wurtzite-stannite Cu2ZnGeS4 (Pmn21), temperature: 300, mass of: Ge, mass: 28.1 by Boltzmann equation in r²SCAN, with Ge's mass set to 28.1 -> orientation-averaged phonon thermal conductivity at 300 K from the Boltzmann transport equation using r²SCAN and a modified mass for one element 8.05 W m-1 K-1, largest principal value of the r2SCAN BTE lattice thermal conductivity tensor at 300 K with the mass of one element artificially altered 8.88 W m-1 K-1, smallest principal component of the lattice thermal conductivity tensor at 300 K from the Boltzmann transport equation with r²SCAN and a modified mass for one element 7.14 W m-1 K-1, ratio of maximum to minimum directional lattice thermal conductivity at 300 K from the Boltzmann transport equation with r2SCAN and an altered atomic mass for one element 1.24, mean phonon thermal conductivity of the isotopically pure crystal at 300 K from the Boltzmann transport equation in r2SCAN, with the mass of one element altered 8.14 W m-1 K-1, average phonon linewidth-to-frequency ratio at 300 K from the r2SCAN Boltzmann transport equation with the mass of one element modified 2.60 %
BeZnSi2As4 (I-4), temperature: 300, mass of: As, mass: 31.0 by Boltzmann equation in r²SCAN, with As's mass set to 31 -> orientation-averaged phonon thermal conductivity at 300 K from the Boltzmann transport equation using r²SCAN and a modified mass for one element 31.26 W m-1 K-1, largest principal value of the r2SCAN BTE lattice thermal conductivity tensor at 300 K with the mass of one element artificially altered 32.29 W m-1 K-1, smallest principal component of the lattice thermal conductivity tensor at 300 K from the Boltzmann transport equation with r²SCAN and a modified mass for one element 29.22 W m-1 K-1, ratio of maximum to minimum directional lattice thermal conductivity at 300 K from the Boltzmann transport equation with r2SCAN and an altered atomic mass for one element 1.11, mean phonon thermal conductivity of the isotopically pure crystal at 300 K from the Boltzmann transport equation in r2SCAN, with the mass of one element altered 33.20 W m-1 K-1, average phonon linewidth-to-frequency ratio at 300 K from the r2SCAN Boltzmann transport equation with the mass of one element modified 0.40 %
Mg2InPN4 (Pmn21), temperature: 300, mass of: In, mass: 24.3 by Boltzmann equation in r²SCAN, with In's mass set to 24.3 -> orientation-averaged phonon thermal conductivity at 300 K from the Boltzmann transport equation using r²SCAN and a modified mass for one element 46.44 W m-1 K-1, largest principal value of the r2SCAN BTE lattice thermal conductivity tensor at 300 K with the mass of one element artificially altered 53.53 W m-1 K-1, smallest principal component of the lattice thermal conductivity tensor at 300 K from the Boltzmann transport equation with r²SCAN and a modified mass for one element 36.84 W m-1 K-1, ratio of maximum to minimum directional lattice thermal conductivity at 300 K from the Boltzmann transport equation with r2SCAN and an altered atomic mass for one element 1.45, mean phonon thermal conductivity of the isotopically pure crystal at 300 K from the Boltzmann transport equation in r2SCAN, with the mass of one element altered 48.12 W m-1 K-1, average phonon linewidth-to-frequency ratio at 300 K from the r2SCAN Boltzmann transport equation with the mass of one element modified 0.49 %
orthorhombic FeB2 (#62), temperature: 300, mass of: B, mass: 1.0 by Boltzmann equation in r²SCAN, with B's mass set to 1 -> orientation-averaged phonon thermal conductivity at 300 K from the Boltzmann transport equation using r²SCAN and a modified mass for one element 380.59 W m-1 K-1, largest principal value of the r2SCAN BTE lattice thermal conductivity tensor at 300 K with the mass of one element artificially altered 393.78 W m-1 K-1, smallest principal component of the lattice thermal conductivity tensor at 300 K from the Boltzmann transport equation with r²SCAN and a modified mass for one element 370.84 W m-1 K-1, ratio of maximum to minimum directional lattice thermal conductivity at 300 K from the Boltzmann transport equation with r2SCAN and an altered atomic mass for one element 1.06, mean phonon thermal conductivity of the isotopically pure crystal at 300 K from the Boltzmann transport equation in r2SCAN, with the mass of one element altered 614.75 W m-1 K-1, average phonon linewidth-to-frequency ratio at 300 K from the r2SCAN Boltzmann transport equation with the mass of one element modified 0.08 %
trigonal Mg3SeS2 (#164), temperature: 300, mass of: Se, mass: 32.1 by Boltzmann equation in r²SCAN, with Se's mass set to 32.1 -> orientation-averaged phonon thermal conductivity at 300 K from the Boltzmann transport equation using r²SCAN and a modified mass for one element 9.39 W m-1 K-1, largest principal value of the r2SCAN BTE lattice thermal conductivity tensor at 300 K with the mass of one element artificially altered 9.91 W m-1 K-1, smallest principal component of the lattice thermal conductivity tensor at 300 K from the Boltzmann transport equation with r²SCAN and a modified mass for one element 9.14 W m-1 K-1, ratio of maximum to minimum directional lattice thermal conductivity at 300 K from the Boltzmann transport equation with r2SCAN and an altered atomic mass for one element 1.08, mean phonon thermal conductivity of the isotopically pure crystal at 300 K from the Boltzmann transport equation in r2SCAN, with the mass of one element altered 9.73 W m-1 K-1, average phonon linewidth-to-frequency ratio at 300 K from the r2SCAN Boltzmann transport equation with the mass of one element modified 1.60 %
tetragonal LiYF4 (#88), temperature: 300, grain: 20, mass of: Li, mass: 1.0 by Boltzmann equation in r²SCAN, with Li's mass set to 1 -> orientation-averaged phonon thermal conductivity at 300 K from the Boltzmann transport equation using r²SCAN and a modified mass for one element 6.44 W m-1 K-1, largest principal value of the r2SCAN BTE lattice thermal conductivity tensor at 300 K with the mass of one element artificially altered 7.45 W m-1 K-1, smallest principal component of the lattice thermal conductivity tensor at 300 K from the Boltzmann transport equation with r²SCAN and a modified mass for one element 5.93 W m-1 K-1, ratio of maximum to minimum directional lattice thermal conductivity at 300 K from the Boltzmann transport equation with r2SCAN and an altered atomic mass for one element 1.25, mean phonon thermal conductivity of the isotopically pure crystal at 300 K from the Boltzmann transport equation in r2SCAN, with the mass of one element altered 6.44 W m-1 K-1, average phonon linewidth-to-frequency ratio at 300 K from the r2SCAN Boltzmann transport equation with the mass of one element modified 1.78 %
tetragonal GaGe2As (#122), temperature: 300, mass of: As, mass: 121.8 by Boltzmann equation in r²SCAN+rVV10, with As's mass set to 121.8 -> orientation-averaged phonon thermal conductivity at 300 K from the Boltzmann transport equation using r²SCAN and a modified mass for one element 24.76 W m-1 K-1, largest principal value of the r2SCAN BTE lattice thermal conductivity tensor at 300 K with the mass of one element artificially altered 25.21 W m-1 K-1, smallest principal component of the lattice thermal conductivity tensor at 300 K from the Boltzmann transport equation with r²SCAN and a modified mass for one element 23.84 W m-1 K-1, ratio of maximum to minimum directional lattice thermal conductivity at 300 K from the Boltzmann transport equation with r2SCAN and an altered atomic mass for one element 1.06, mean phonon thermal conductivity of the isotopically pure crystal at 300 K from the Boltzmann transport equation in r2SCAN, with the mass of one element altered 25.73 W m-1 K-1, average phonon linewidth-to-frequency ratio at 300 K from the r2SCAN Boltzmann transport equation with the mass of one element modified 0.50 %
monoclinic CdSb4O9 (#13), temperature: 300, mass of: Sb, mass: 209.0 by Boltzmann equation in r²SCAN, with Sb's mass set to 209 -> orientation-averaged phonon thermal conductivity at 300 K from the Boltzmann transport equation using r²SCAN and a modified mass for one element 2.47 W m-1 K-1, largest principal value of the r2SCAN BTE lattice thermal conductivity tensor at 300 K with the mass of one element artificially altered 3.30 W m-1 K-1, smallest principal component of the lattice thermal conductivity tensor at 300 K from the Boltzmann transport equation with r²SCAN and a modified mass for one element 2.00 W m-1 K-1, ratio of maximum to minimum directional lattice thermal conductivity at 300 K from the Boltzmann transport equation with r2SCAN and an altered atomic mass for one element 1.65, mean phonon thermal conductivity of the isotopically pure crystal at 300 K from the Boltzmann transport equation in r2SCAN, with the mass of one element altered 2.48 W m-1 K-1, average phonon linewidth-to-frequency ratio at 300 K from the r2SCAN Boltzmann transport equation with the mass of one element modified 2.72 %
trigonal PtSe2 (#164), temperature: 300, mass of: Pt, mass: 106.4 by Boltzmann equation in r²SCAN+rVV10, with Pt's mass set to 106.4 (remark: without scattering by electrons) -> orientation-averaged phonon thermal conductivity at 300 K from the Boltzmann transport equation using r²SCAN and a modified mass for one element 38.18 W m-1 K-1, largest principal value of the r2SCAN BTE lattice thermal conductivity tensor at 300 K with the mass of one element artificially altered 55.39 W m-1 K-1, smallest principal component of the lattice thermal conductivity tensor at 300 K from the Boltzmann transport equation with r²SCAN and a modified mass for one element 3.77 W m-1 K-1, ratio of maximum to minimum directional lattice thermal conductivity at 300 K from the Boltzmann transport equation with r2SCAN and an altered atomic mass for one element 14.68, mean phonon thermal conductivity of the isotopically pure crystal at 300 K from the Boltzmann transport equation in r2SCAN, with the mass of one element altered 41.19 W m-1 K-1, BTE-calculated LTC along the a axis at 300 K using r2SCAN with one element assigned a different mass 55.39 W m-1 K-1
orthorhombic Y3GaO6 (#36), temperature: 300, mass of: O, mass: 79.0 by Boltzmann equation in r²SCAN+rVV10, with O's mass set to 79 -> orientation-averaged phonon thermal conductivity at 300 K from the Boltzmann transport equation using r²SCAN and a modified mass for one element 4.03 W m-1 K-1, largest principal value of the r2SCAN BTE lattice thermal conductivity tensor at 300 K with the mass of one element artificially altered 4.82 W m-1 K-1, smallest principal component of the lattice thermal conductivity tensor at 300 K from the Boltzmann transport equation with r²SCAN and a modified mass for one element 3.32 W m-1 K-1, ratio of maximum to minimum directional lattice thermal conductivity at 300 K from the Boltzmann transport equation with r2SCAN and an altered atomic mass for one element 1.45, mean phonon thermal conductivity of the isotopically pure crystal at 300 K from the Boltzmann transport equation in r2SCAN, with the mass of one element altered 4.05 W m-1 K-1, average phonon linewidth-to-frequency ratio at 300 K from the r2SCAN Boltzmann transport equation with the mass of one element modified 1.31 %
orthorhombic Mg2ZnS3 (#36), temperature: 300, grain: 20, mass of: Zn, mass: 112.4 by Boltzmann equation in r²SCAN, with Zn's mass set to 112.4 -> orientation-averaged phonon thermal conductivity at 300 K from the Boltzmann transport equation using r²SCAN and a modified mass for one element 11.05 W m-1 K-1, largest principal value of the r2SCAN BTE lattice thermal conductivity tensor at 300 K with the mass of one element artificially altered 12.77 W m-1 K-1, smallest principal component of the lattice thermal conductivity tensor at 300 K from the Boltzmann transport equation with r²SCAN and a modified mass for one element 10.07 W m-1 K-1, ratio of maximum to minimum directional lattice thermal conductivity at 300 K from the Boltzmann transport equation with r2SCAN and an altered atomic mass for one element 1.27, mean phonon thermal conductivity of the isotopically pure crystal at 300 K from the Boltzmann transport equation in r2SCAN, with the mass of one element altered 11.50 W m-1 K-1, average phonon linewidth-to-frequency ratio at 300 K from the r2SCAN Boltzmann transport equation with the mass of one element modified 0.95 %
tetragonal CuAlTe2 (#122), temperature: 300, mass of: Al, mass: 63.5 by Boltzmann equation in r²SCAN, with Al's mass set to 63.5 -> orientation-averaged phonon thermal conductivity at 300 K from the Boltzmann transport equation using r²SCAN and a modified mass for one element 10.81 W m-1 K-1, largest principal value of the r2SCAN BTE lattice thermal conductivity tensor at 300 K with the mass of one element artificially altered 10.83 W m-1 K-1, smallest principal component of the lattice thermal conductivity tensor at 300 K from the Boltzmann transport equation with r²SCAN and a modified mass for one element 10.80 W m-1 K-1, ratio of maximum to minimum directional lattice thermal conductivity at 300 K from the Boltzmann transport equation with r2SCAN and an altered atomic mass for one element 1.00, mean phonon thermal conductivity of the isotopically pure crystal at 300 K from the Boltzmann transport equation in r2SCAN, with the mass of one element altered 11.00 W m-1 K-1, average phonon linewidth-to-frequency ratio at 300 K from the r2SCAN Boltzmann transport equation with the mass of one element modified 1.00 %
rhombohedral ordered Mg0.5Zn0.5Te0.5Se0.5 (#160), temperature: 300, mass of: Mg, mass: 112.4 by Boltzmann equation in r²SCAN+rVV10, with Mg's mass set to 112.4 -> orientation-averaged phonon thermal conductivity at 300 K from the Boltzmann transport equation using r²SCAN and a modified mass for one element 10.40 W m-1 K-1, largest principal value of the r2SCAN BTE lattice thermal conductivity tensor at 300 K with the mass of one element artificially altered 11.37 W m-1 K-1, smallest principal component of the lattice thermal conductivity tensor at 300 K from the Boltzmann transport equation with r²SCAN and a modified mass for one element 8.45 W m-1 K-1, ratio of maximum to minimum directional lattice thermal conductivity at 300 K from the Boltzmann transport equation with r2SCAN and an altered atomic mass for one element 1.35, mean phonon thermal conductivity of the isotopically pure crystal at 300 K from the Boltzmann transport equation in r2SCAN, with the mass of one element altered 10.89 W m-1 K-1, average phonon linewidth-to-frequency ratio at 300 K from the r2SCAN Boltzmann transport equation with the mass of one element modified 1.14 %
hexagonal Hf2GaC (#194), temperature: 300, mass of: Ga, mass: 7.0 by Boltzmann equation in r²SCAN+rVV10, with Ga's mass set to 7 (remark: without scattering by electrons; metallic, and in good metals electrons carry most of the heat; the lattice part leaves out scattering by electrons, so may be too high) -> orientation-averaged phonon thermal conductivity at 300 K from the Boltzmann transport equation using r²SCAN and a modified mass for one element 34.35 W m-1 K-1, largest principal value of the r2SCAN BTE lattice thermal conductivity tensor at 300 K with the mass of one element artificially altered 41.87 W m-1 K-1, smallest principal component of the lattice thermal conductivity tensor at 300 K from the Boltzmann transport equation with r²SCAN and a modified mass for one element 19.29 W m-1 K-1, ratio of maximum to minimum directional lattice thermal conductivity at 300 K from the Boltzmann transport equation with r2SCAN and an altered atomic mass for one element 2.17, mean phonon thermal conductivity of the isotopically pure crystal at 300 K from the Boltzmann transport equation in r2SCAN, with the mass of one element altered 36.20 W m-1 K-1, BTE-calculated LTC along the a axis at 300 K using r2SCAN with one element assigned a different mass 41.87 W m-1 K-1
rhombohedral Sc6NpO12 (#148), temperature: 300, grain: 50, mass of: Sc, mass: 164.9 by Boltzmann equation in r²SCAN, with Sc's mass set to 164.9 (remark: without scattering by spins) -> orientation-averaged phonon thermal conductivity at 300 K from the Boltzmann transport equation using r²SCAN and a modified mass for one element 5.22 W m-1 K-1, largest principal value of the r2SCAN BTE lattice thermal conductivity tensor at 300 K with the mass of one element artificially altered 6.27 W m-1 K-1, smallest principal component of the lattice thermal conductivity tensor at 300 K from the Boltzmann transport equation with r²SCAN and a modified mass for one element 4.70 W m-1 K-1, ratio of maximum to minimum directional lattice thermal conductivity at 300 K from the Boltzmann transport equation with r2SCAN and an altered atomic mass for one element 1.33, mean phonon thermal conductivity of the isotopically pure crystal at 300 K from the Boltzmann transport equation in r2SCAN, with the mass of one element altered 5.23 W m-1 K-1, BTE-calculated LTC along the a axis at 300 K using r2SCAN with one element assigned a different mass 4.70 W m-1 K-1
rhombohedral KErTe2 (#166), temperature: 300, mass of: K, mass: 133.0 by Boltzmann equation in r²SCAN, with K's mass set to 133 -> orientation-averaged phonon thermal conductivity at 300 K from the Boltzmann transport equation using r²SCAN and a modified mass for one element 2.04 W m-1 K-1, largest principal value of the r2SCAN BTE lattice thermal conductivity tensor at 300 K with the mass of one element artificially altered 2.34 W m-1 K-1, smallest principal component of the lattice thermal conductivity tensor at 300 K from the Boltzmann transport equation with r²SCAN and a modified mass for one element 1.45 W m-1 K-1, ratio of maximum to minimum directional lattice thermal conductivity at 300 K from the Boltzmann transport equation with r2SCAN and an altered atomic mass for one element 1.61, mean phonon thermal conductivity of the isotopically pure crystal at 300 K from the Boltzmann transport equation in r2SCAN, with the mass of one element altered 2.06 W m-1 K-1, average phonon linewidth-to-frequency ratio at 300 K from the r2SCAN Boltzmann transport equation with the mass of one element modified 1.60 %
CdGeAsP (I212121), temperature: 300, mass of: P, mass: 74.9 by Boltzmann equation in r²SCAN, with P's mass set to 74.9 -> orientation-averaged phonon thermal conductivity at 300 K from the Boltzmann transport equation using r²SCAN and a modified mass for one element 8.26 W m-1 K-1, largest principal value of the r2SCAN BTE lattice thermal conductivity tensor at 300 K with the mass of one element artificially altered 8.35 W m-1 K-1, smallest principal component of the lattice thermal conductivity tensor at 300 K from the Boltzmann transport equation with r²SCAN and a modified mass for one element 8.14 W m-1 K-1, ratio of maximum to minimum directional lattice thermal conductivity at 300 K from the Boltzmann transport equation with r2SCAN and an altered atomic mass for one element 1.03, mean phonon thermal conductivity of the isotopically pure crystal at 300 K from the Boltzmann transport equation in r2SCAN, with the mass of one element altered 8.36 W m-1 K-1, average phonon linewidth-to-frequency ratio at 300 K from the r2SCAN Boltzmann transport equation with the mass of one element modified 1.13 %
NaBe4P3 (R-3m), temperature: 300, mass of: Na, mass: 6.9 by Boltzmann equation in r²SCAN, with Na's mass set to 6.9 -> orientation-averaged phonon thermal conductivity at 300 K from the Boltzmann transport equation using r²SCAN and a modified mass for one element 8.56 W m-1 K-1, largest principal value of the r2SCAN BTE lattice thermal conductivity tensor at 300 K with the mass of one element artificially altered 11.38 W m-1 K-1, smallest principal component of the lattice thermal conductivity tensor at 300 K from the Boltzmann transport equation with r²SCAN and a modified mass for one element 2.93 W m-1 K-1, ratio of maximum to minimum directional lattice thermal conductivity at 300 K from the Boltzmann transport equation with r2SCAN and an altered atomic mass for one element 3.89, mean phonon thermal conductivity of the isotopically pure crystal at 300 K from the Boltzmann transport equation in r2SCAN, with the mass of one element altered 8.56 W m-1 K-1, average phonon linewidth-to-frequency ratio at 300 K from the r2SCAN Boltzmann transport equation with the mass of one element modified 4.09 %
trigonal RaCa2O3 (#164), temperature: 300, mass of: Ra, mass: 137.3 by Boltzmann equation in r²SCAN, with Ra's mass set to 137.3 -> orientation-averaged phonon thermal conductivity at 300 K from the Boltzmann transport equation using r²SCAN and a modified mass for one element 3.08 W m-1 K-1, largest principal value of the r2SCAN BTE lattice thermal conductivity tensor at 300 K with the mass of one element artificially altered 3.30 W m-1 K-1, smallest principal component of the lattice thermal conductivity tensor at 300 K from the Boltzmann transport equation with r²SCAN and a modified mass for one element 2.63 W m-1 K-1, ratio of maximum to minimum directional lattice thermal conductivity at 300 K from the Boltzmann transport equation with r2SCAN and an altered atomic mass for one element 1.25, mean phonon thermal conductivity of the isotopically pure crystal at 300 K from the Boltzmann transport equation in r2SCAN, with the mass of one element altered 3.09 W m-1 K-1, average phonon linewidth-to-frequency ratio at 300 K from the r2SCAN Boltzmann transport equation with the mass of one element modified 4.49 %
Y4Al2O (I4/mmm), temperature: 300, grain: 20, mass of: O, mass: 1.0 by Boltzmann equation in r²SCAN, with O's mass set to 1 (remark: without scattering by electrons; metallic, and in good metals electrons carry most of the heat; the lattice part leaves out scattering by electrons, so may be too high) -> orientation-averaged phonon thermal conductivity at 300 K from the Boltzmann transport equation using r²SCAN and a modified mass for one element 3.55 W m-1 K-1, largest principal value of the r2SCAN BTE lattice thermal conductivity tensor at 300 K with the mass of one element artificially altered 4.49 W m-1 K-1, smallest principal component of the lattice thermal conductivity tensor at 300 K from the Boltzmann transport equation with r²SCAN and a modified mass for one element 1.67 W m-1 K-1, ratio of maximum to minimum directional lattice thermal conductivity at 300 K from the Boltzmann transport equation with r2SCAN and an altered atomic mass for one element 2.68, mean phonon thermal conductivity of the isotopically pure crystal at 300 K from the Boltzmann transport equation in r2SCAN, with the mass of one element altered 3.55 W m-1 K-1, BTE-calculated LTC along the a axis at 300 K using r2SCAN with one element assigned a different mass 4.49 W m-1 K-1
tetragonal BiGa2Se4 (#126), temperature: 300, grain: 20, mass of: Se, mass: 127.6 by Boltzmann equation in r²SCAN+rVV10, with Se's mass set to 127.6 -> orientation-averaged phonon thermal conductivity at 300 K from the Boltzmann transport equation using r²SCAN and a modified mass for one element 2.66 W m-1 K-1, largest principal value of the r2SCAN BTE lattice thermal conductivity tensor at 300 K with the mass of one element artificially altered 4.10 W m-1 K-1, smallest principal component of the lattice thermal conductivity tensor at 300 K from the Boltzmann transport equation with r²SCAN and a modified mass for one element 1.94 W m-1 K-1, ratio of maximum to minimum directional lattice thermal conductivity at 300 K from the Boltzmann transport equation with r2SCAN and an altered atomic mass for one element 2.11, mean phonon thermal conductivity of the isotopically pure crystal at 300 K from the Boltzmann transport equation in r2SCAN, with the mass of one element altered 2.74 W m-1 K-1, average phonon linewidth-to-frequency ratio at 300 K from the r2SCAN Boltzmann transport equation with the mass of one element modified 1.07 %
DyAgO2 (R-3m), temperature: 300, mass of: Dy, mass: 45.0 by Boltzmann equation in r²SCAN, with Dy's mass set to 45 -> orientation-averaged phonon thermal conductivity at 300 K from the Boltzmann transport equation using r²SCAN and a modified mass for one element 16.54 W m-1 K-1, largest principal value of the r2SCAN BTE lattice thermal conductivity tensor at 300 K with the mass of one element artificially altered 18.72 W m-1 K-1, smallest principal component of the lattice thermal conductivity tensor at 300 K from the Boltzmann transport equation with r²SCAN and a modified mass for one element 15.45 W m-1 K-1, ratio of maximum to minimum directional lattice thermal conductivity at 300 K from the Boltzmann transport equation with r2SCAN and an altered atomic mass for one element 1.21, mean phonon thermal conductivity of the isotopically pure crystal at 300 K from the Boltzmann transport equation in r2SCAN, with the mass of one element altered 16.66 W m-1 K-1, average phonon linewidth-to-frequency ratio at 300 K from the r2SCAN Boltzmann transport equation with the mass of one element modified 2.07 %
CuAu-type CuInS2, temperature: 300, mass of: S, mass: 55.0 by Boltzmann equation in r²SCAN, with S's mass set to 55 -> orientation-averaged phonon thermal conductivity at 300 K from the Boltzmann transport equation using r²SCAN and a modified mass for one element 9.41 W m-1 K-1, largest principal value of the r2SCAN BTE lattice thermal conductivity tensor at 300 K with the mass of one element artificially altered 9.84 W m-1 K-1, smallest principal component of the lattice thermal conductivity tensor at 300 K from the Boltzmann transport equation with r²SCAN and a modified mass for one element 8.57 W m-1 K-1, ratio of maximum to minimum directional lattice thermal conductivity at 300 K from the Boltzmann transport equation with r2SCAN and an altered atomic mass for one element 1.15, mean phonon thermal conductivity of the isotopically pure crystal at 300 K from the Boltzmann transport equation in r2SCAN, with the mass of one element altered 9.46 W m-1 K-1, average phonon linewidth-to-frequency ratio at 300 K from the r2SCAN Boltzmann transport equation with the mass of one element modified 4.96 %
monoclinic Cu2ZnSiTe3S (#8), temperature: 300, mass of: Te, mass: 79.0 by Boltzmann equation in r²SCAN, with Te's mass set to 79 -> orientation-averaged phonon thermal conductivity at 300 K from the Boltzmann transport equation using r²SCAN and a modified mass for one element 5.70 W m-1 K-1, largest principal value of the r2SCAN BTE lattice thermal conductivity tensor at 300 K with the mass of one element artificially altered 5.97 W m-1 K-1, smallest principal component of the lattice thermal conductivity tensor at 300 K from the Boltzmann transport equation with r²SCAN and a modified mass for one element 5.39 W m-1 K-1, ratio of maximum to minimum directional lattice thermal conductivity at 300 K from the Boltzmann transport equation with r2SCAN and an altered atomic mass for one element 1.11, mean phonon thermal conductivity of the isotopically pure crystal at 300 K from the Boltzmann transport equation in r2SCAN, with the mass of one element altered 5.76 W m-1 K-1, average phonon linewidth-to-frequency ratio at 300 K from the r2SCAN Boltzmann transport equation with the mass of one element modified 2.04 %